We ran r2SCAN+rVV10 on SrCuBi2 [I4/mmm] and found that its absorptive part of the interband relative permittivity at 3 eV is 13 and its absorptive part of the interband relative permittivity at 5 eV is 6.6.

We ran r2SCAN meta-GGA on Ir2CuB2 [I4/mmm] and found that its absorptive part of the interband relative permittivity at 0.5 eV is 25, its absorptive part of the interband relative permittivity at 0.75 eV is 12, its absorptive part of the interband relative permittivity at 1 eV is 7.7, its absorptive part of the interband relative permittivity at 1.25 eV is 11, its absorptive part of the interband relative permittivity at 1.5 eV is 13 and its absorptive part of the interband relative permittivity at 2 eV is 21.

We ran r2SCAN meta-GGA on NdZnSn [P63/mmc] and found that its absorptive part of the interband relative permittivity at 3 eV is 15 and its absorptive part of the interband relative permittivity at 5 eV is 8.6.

When orthorhombic Sc$_3$Mg$_2$Pd$_3$ [Immm, no. 71] is calculated with r2SCAN meta-GGA, the absorptive part of the interband relative permittivity at 3 eV is 5.5 and the absorptive part of the interband relative permittivity at 5 eV is 9.9.